DFT results

Measurements on Bi2Te3 (R-3m) find an ionisation energy of 5.3 eV (photoemission threshold). An atomically thin sheet of rhombohedral Bi2Te3 (space group #166) (2 layers) was studied in rev-vdW-DF2, where its valence band maximum below the vacuum level equals 5.2 eV. An atomically thin sheet of GeSSe (space group #11) (1 layer) was studied in vdW-DF-cx, where its valence band maximum below the vacuum level equals 5.8 eV. In the lab, AlN (P63mc) shows an ionisation energy of 9.5 eV (air-exposed epitaxial film, unchanged after sputter and anneal, synchrotron ARUPS). Within DFT-LDA, zincblende AlN (110) (7.8 Å film) is found to have a valence band maximum below the vacuum level of 5.7 eV. Within DFT-LDA, CsNC (010) (space group #38) (8.6 Å film) is found to have a valence band maximum below the vacuum level of 5.9 eV.